{"formula": "magnesite (magnesium carbonate)", "xc": "r2SCAN+rVV10", "magnetic moment [μB/atom]": 0.00}
{"formula": "ferroelectric lithium tantalate", "xc": "DFT-r2SCAN", "high-frequency dielectric constant ε_∞ (r2SCAN)": 4.62, "experiment": "electronic permittivity = 4.53 (single crystal, along c, 300 K, infrared reflectivity fit)"}